HSE06 run on Sn2GeSiO8 (Imm2), (010) surface, 9.7 Å film finished: valence band maximum below the vacuum level = 8.30 eV
BEEF-vdW run on ZrNi2Sn (Fm-3m) finished: D(E) averaged from about 0.2 eV below to about 0.2 eV above E_F = 0.594 states/eV per atom, mean Fermi speed = 3.607 10⁵ m/s
HSE06 run on Ca6ZnAl (I4/mmm) finished: D(E) averaged from about 0.2 eV below to about 0.2 eV above E_F = 0.588 states/eV per atom
HSE06 run on Ir5Rh4 (Immm), (001) surface, 17.1 Å film finished: D(E) averaged from about 0.2 eV below to about 0.2 eV above E_F = 0.840 states/eV per atom
r²SCAN run on intermetallic LaAl (Cmcm), cadmium on the aluminum site (10-fold site), 1/16 substitution finished: cell parameter a = 9.485 angstrom, cell length b = 7.799 angstrom, length of lattice vector c = 5.781 angstrom, average bond length at the dopant site (2 nearest neighbors) = 2.831 angstrom, change in cell volume per atom = 0.558 %
r2SCAN+SOC run on Ba2Ag6As5 (barium silver arsenide) (I4/mmm), neutral vacant silver site (4-fold site), 26 atoms per supercell finished: D(E) averaged from about 0.4 eV below to about 0.4 eV above E_F = 0.264 states/eV per atom
PBEsol+DMFT run on intermetallic CoNi (Pmmn), neutral vacant cobalt site (next to 4 Co and 8 Ni), 24 atoms per supercell finished: maximum long-time d-shell magnetic moment in the paramagnetic phase = 1.141 Bohr magnetons, highest instantaneous on-site magnetic moment of the d electrons = 1.716 Bohr magnetons
r²SCAN run on Hf4SbAs (Cmcm) finished: E_f = -0.60 eV atom⁻¹
r²SCAN run on intermetallic CrFe2Al (P4/mmm) (remark: doubtful) finished: volume per atom = 11.1 Å3/atom
LDA run on roquesite (InCuS2), cadmium on the copper site, 25% Cd substitution finished: calculated energy gap between occupied and unoccupied states = 0.000 eV
r2SCAN+SOC run on intermetallic TaIr5Al4 (P4/mmm), neutral antisite tantalum on the aluminum sublattice (site 1 of 2), 40 atoms per supercell finished: D(E) averaged from about 0.4 eV below to about 0.4 eV above E_F = 0.223 states/eV per atom
r2SCAN+D3(BJ)-ATM run on (100) B2NP surface (Pmn21), 10.0 Å thick layer finished: conduction band minimum below the vacuum level = 4.00 eV
r²SCAN run on In2GaSb3 (indium gallium antimonide) (Imm2) finished: cell parameter a = 4.535 angstrom, cell length b = 13.60 angstrom, length of lattice vector c = 6.419 angstrom, crystal density = 5.574 g/cc, mean nearest-neighbour distance = 2.720 angstrom, minimum interatomic distance = 2.658 angstrom
r²SCAN run on IrSi (iridium silicide) (P21/c), (100) surface plane, 12.6 Å thick layer finished: D(E) averaged from about 0.2 eV below to about 0.2 eV above E_F = 0.375 states/eV per atom
HSE06 run on Zr2Pd2AlSb (zirconium palladium aluminum antimonide) (I-42d), (110) surface plane, 8.8 Å thick layer finished: calculated band gap E_g = 0.00 eV
r²SCAN run on (110) intermetallic LaY4Ag surface (P4/mmm), 10.1 Å thick layer finished: D(E) averaged from about 0.2 eV below to about 0.2 eV above E_F = 1.342 states/eV per atom